SnB<sub>2</sub>O<sub>3</sub>F<sub>2</sub> in No. 143 | r2SCAN+rVV10 | ΔH<sub>f</sub> -2.48 eV atom⁻¹
NaHTe in No. 11 | r²SCAN | ΔH<sub>f</sub> -0.49 eV atom⁻¹
CaTe<sub>2</sub>O<sub>5</sub> in No. 60 | r2SCAN+rVV10 | ΔH<sub>f</sub> -1.77 eV atom⁻¹
α-MnSe | r²SCAN | ΔH<sub>f</sub> -0.90 eV atom⁻¹; vs measured: formation enthalpy -178 kJ/mol